DFT results

A surface Ru atom (bonded to 6 Al and 4 Ru, and to O of the adsorbate; 0.2 Å above the adsorbate-free surface's top heavy atom; one of 2 alike) beside intact adsorbed O2 on bare RuAl(110) (coverage 1.00 per nm²) was studied in r2SCAN+rVV10 (remark: at best metastable, as a reacted form is lower), where its shortest bond length Ru-Al equals 2.61 Å, its longest bond length Ru-Al equals 2.77 Å, its shortest bond length Ru-Ru equals 2.86 Å, its longest bond length Ru-Ru equals 3.08 Å and its bond length Ru-O (to the adsorbate) equals 1.93 Å.